{"compound": "Ca₃PbS (calcium lead sulfide)", "space_group": "Pm-3m", "system": "at 1 GPa", "method": "PW91", "remark": "doubtful: differences from other cells or methods may come from unequal k-meshes, smearings or other settings", "polycrystalline P-wave velocity [km/s]": 4.442, "polycrystalline transverse sound velocity [km/s]": 2.657, "Debye temperature derived from elastic moduli [K]": 282.9}
{"compound": "MoSTe", "space_group": "R3m", "system": "-1.5% biaxial strain in the (0001) plane", "method": "DFT (LDA)", "lowest Γ-point phonon frequency excluding acoustic modes (imaginary reported as negative) [cm-1]": 164.5}
{"compound": "VInP₂Cl₂", "space_group": "Pm", "method": "DFT-r2SCAN", "remark": "doubtful: it includes the strain energy of another functional's geometry", "ΔH_f [eV per atom]": -0.6}
{"compound": "Ag₅AsBr₂", "space_group": "R-3m", "method": "vdW-DF-cx", "calculated VBM–CBM gap [eV]": 0.0}
{"compound": "ordered Sn₁.₅Si₁.₅N₄", "space_group": "R3", "method": "mBJ", "calculated lowest direct bandgap [eV]": 2.467}
{"compound": "manganese monotelluride (MnTe)", "space_group": "P6₃/mmc", "system": "at 4 GPa", "method": "DFT-PBEsol", "remark": "doubtful", "density of electronic states g(E) within roughly 0.2 eV on either side of the Fermi level [states/eV per atom]": 0.579}
{"compound": "HfVCN", "space_group": "R3m", "system": "+1% uniaxial strain along [1-100]", "method": "PET-OMat-S (machine-learned potential)", "atomic volume [Å^3/atom]": 11}
{"compound": "LaLuAl2O6", "space_group": "P4/mmm", "method": "DFT (LDA)", "ΔH_f [eV per atom]": -3.6}
{"compound": "PtNiSi (platinum nickel silicide)", "space_group": "F-43m", "system": "at 20 GPa", "method": "DFT-PBE", "remark": "without LO-TO splitting", "maximum zone-center phonon frequency (no LO-TO splitting) [cm-1]": 318}
{"compound": "SnGe3", "space_group": "P63mc", "method": "DFT-r2SCAN", "calculated VBM–CBM gap [eV]": 0.0}
{"compound": "ZrHf₂S₅Se", "system": "nanosheet", "method": "DFT-PBE", "ionization potential (IP) [eV]": 6.1}
{"compound": "Co₃Al intermetallic", "space_group": "P-3m1", "system": "-3% uniaxial strain along [11-20]", "method": "DFT-r2SCAN", "total magnetic moment per atom [μB/atom]": 0.0}
{"compound": "strontium digermanide (SrGe₂)", "space_group": "I4/mmm", "method": "MACE-MPA-0 (machine-learned potential)", "ΔH_f [eV per atom]": -0.2}
{"compound": "boron antimonide (BSb)", "system": "nanosheet", "method": "DFT-PBEsol", "average nearest-neighbor distance [angstrom]": 2.297, "thickness between the outermost atoms [angstrom]": 4.214, "lattice parameter a [angstrom]": 3.141, "average nearest-neighbor distance at the 6-coordinate B site [angstrom]": 2.297}
{"compound": "BaSrTi2O6", "space_group": "Fm-3m", "system": "+1% biaxial strain in the (110) plane", "method": "DFT-PBE", "elastic strain energy [meV/atom]": 2.516, "half-trace of the in-plane stress tensor (compression negative) [GPa]": 3.366}
{"compound": "Pt₃Zn₃Ge₂ (platinum zinc germanide)", "space_group": "R3m", "method": "RPBE", "density of electronic states g(E) within roughly 0.2 eV on either side of the Fermi level [states/eV per atom]": 0.411}
{"compound": "ordered AlP₀.₂₅As₀.₂₅Sb₀.₅", "space_group": "Ama2", "method": "DFT-r2SCAN", "calculated lowest direct bandgap [eV]": 1.238}
{"compound": "ordered AlTe₀.₂₅Se₀.₂₅S₀.₅", "space_group": "Fmm2", "method": "DFT-PBEsol", "density of electronic states g(E) within roughly 0.2 eV on either side of the Fermi level [states/eV per atom]": 0.101}
{"compound": "Hf₂TiN₃ (hafnium titanium nitride)", "space_group": "Immm", "system": "+1.6% biaxial strain in the (001) plane", "method": "DFT-PBE", "density of electronic states g(E) within roughly 0.2 eV on either side of the Fermi level [states/eV per atom]": 0.399, "elastic strain energy [meV/atom]": 8.941, "half-trace of the in-plane stress tensor (compression negative) [GPa]": 8.018}
{"compound": "AlBN2", "space_group": "Amm2", "system": "at 1 GPa", "method": "rev-vdW-DF2", "atomic volume [Å^3/atom]": 10}
{"compound": "Ca₆MnN₅ (calcium manganese nitride)", "space_group": "P6₃/mcm", "system": "no spin", "method": "DFT-PBE", "remark": "doubtful: it includes the strain energy of another functional's geometry", "energy difference ΔE with respect to the ferromagnetically initialised state [meV per Mn atom]": 811.8}
{"compound": "InBN₂", "space_group": "P-4m2", "method": "revPBE", "average electron effective mass [m_e]": 0.15}
{"compound": "BiSbSe₃", "space_group": "Immm", "method": "DFT-PBEsol", "density of electronic states g(E) within roughly 0.2 eV on either side of the Fermi level [states/eV per atom]": 0.585}
{"compound": "Pb₂ZrNbO₆ (lead zirconium niobium oxide)", "space_group": "Fm-3m", "system": "+1.5% shear strain between [110] and [001]", "method": "DFT-PBE", "density of electronic states g(E) within roughly 0.2 eV on either side of the Fermi level [states/eV per atom]": 0.376, "elastic strain energy [meV/atom]": -0.123, "σ_shear [GPa]": 0.174}
{"compound": "Ir₂B₃ (iridium boride)", "space_group": "C2/m", "system": "+1.5% uniaxial strain along [001]", "method": "DFT-r2SCAN", "maximum first-shell B–neighbour separation r_max [angstrom]": 2.249, "average lateral strain [%]": -0.595}
{"compound": "RhCuAl₄ intermetallic", "space_group": "P4/mmm", "system": "at 5 GPa", "method": "PET-OMat-S (machine-learned potential)", "atomic volume [Å^3/atom]": 16}
{"compound": "Sr₂PdO₃ (strontium palladium oxide)", "space_group": "Immm", "system": "+1.5% biaxial strain in the (100) plane", "method": "DFT-r2SCAN", "elastic strain energy [meV/atom]": 5.971, "half-trace of the in-plane stress tensor (compression negative) [GPa]": 4.322}
{"compound": "ordered Mg₀.₄Zn₀.₆O", "space_group": "Cm", "system": "-2.4% biaxial strain in the (001) plane", "method": "DFT-PBEsol", "calculated lowest direct bandgap [eV]": 1.476, "lab value": "Mg0.4Zn0.6O (alloy, wurtzite, P63mc): optical gap 4.35 eV (film, 298 K, approximate, excitonic absorption edge, barrier layers, optical transmittance)"}
{"compound": "half-Heusler MgAuSn", "space_group": "F-43m", "method": "PBE+D3(BJ)", "B_0 [GPa]": 74}
{"compound": "SnS2", "system": "sheet", "method": "DFT-r2SCAN", "ionization potential (IP) [eV]": 7.1}
{"compound": "SnSSe", "system": "nanosheet", "method": "HSEsol", "remark": "doubtful", "electron affinity χ [eV]": 5.6}
{"compound": "zinc blende gallium(III) antimonide", "system": "-1.6% uniaxial strain along [001]", "method": "PET-OMat-S (machine-learned potential)", "lowest Γ-point phonon frequency excluding acoustic modes (imaginary reported as negative) [cm-1]": 211.8}